Simulation summary

* GeTa2SbS4 [P-3m1, trigonal]: vdW-DF3-opt2 formation energy -0.82 eV per atom
* Ni6CrO8 [Fm-3m]: HSE highest zone-centre vibrational wavenumber from HSE06, excluding the LO shift 639 cm^-1, HSE06 integrated intensity of the strongest infrared band 5254 km/mol per formula unit, volume-normalised total infrared band strength at the HSE06 level 65.54 km/mol per Å³, HSE06-calculated ratio of the strongest infrared line's strength to the summed strength of all lines 56 %, position of the strongest IR peak (HSE06) 410 cm^-1
* Cu2ZnTiS4 [I-4, tetragonal]: r²SCAN shear modulus of elasticity 25 GPa, elastic modulus 67 GPa
* K6NpB48 [Pm-3m]: r²SCAN mean atomic volume 10.7 Å³/atom
* ZnMnS2 [P-4m2], temperature: 300: Boltzmann equation in r²SCAN r2SCAN Boltzmann-equation mean phonon linewidth relative to frequency at 300 K 1.88 %, off-diagonal fraction κOD/κL at 300 K (BTE, r2SCAN) 0.88 %
* PbTeO4 [P2_1/c, monoclinic]: r²SCAN total magnetic moment per atom 0.00 μB/atom
* CaIn2As2Se2S2 [R-3m, rhombohedral]: r²SCAN+rVV10 density ρ 4.54 g cm⁻³, energy relative to the most stable decomposition products 67 meV atom⁻¹, atomisation energy per atom 3.68 eV per atom, N(EF) 0.07 per eV per atom
* Ca2Cu3O5 [Cmmm, orthorhombic]: r²SCAN+U total magnetic moment per atom 0.00 μB/atom
* AgCuO2 [R-3m, rhombohedral]: r²SCAN+U calculated min. direct gap 0.80 eV
* BaPdF6 [R-3m], (10-10) surface: r²SCAN surface energy per unit area 0.33 J m-2
* Ba3GaN3 [P6_3/m, hexagonal], temperature: 300: r²SCAN lattice thermal conductivity along the c axis at 300 K (BTE, r2SCAN) 3.25 W/mK
* YZr2Ni3InBi2 [Imm2], temperature: 300: derived from AMSET without the carriers' screening of phonons (r²SCAN's bands fitted to HSE06's, with spin-orbit coupling), and from the phonons' Boltzmann equation (r²SCAN+rVV10) dimensionless figure of merit at 900 K, optimised over electron concentration, with the phonon thermal conductivity scaled from 300 K 1.44
* hexagonal BaTiO3 [P63/mmc]: r²SCANh ε∞ 5.10, lowest optical phonon frequency at Γ -123 cm^-1, maximum zone-center phonon frequency with LO-TO splitting 793 cm^-1; vs experiment: BaTiO3 (P4mm): electronic permittivity 5.4
* InGa7N8 [Cm]: r²SCANh (remark: without LO-TO splitting) highest-frequency Γ mode without LO–TO splitting 709 cm^-1
* NiHfO3 [R-3, rhombohedral]: r²SCAN+U total magnetic moment per atom 0.00 μB/atom
* AgNiCoO4 [P2/c, monoclinic]: HSE largest eigenvalue of the κl tensor at 300 K (HSE06 + BTE) 63.68 W/mK